| Formula | Case | Method | Shortest bond length between an N atom of the adsorbate and an Co atom of the surface [Å] | Largest N-H bond length change upon adsorption [Å] |
|---|---|---|---|---|
| NH3 on Co(0001) with every fcc hollow filled by H | coverage 1.19 per nm², intact | r²SCAN+rVV10 | 2.32 | 0.001 |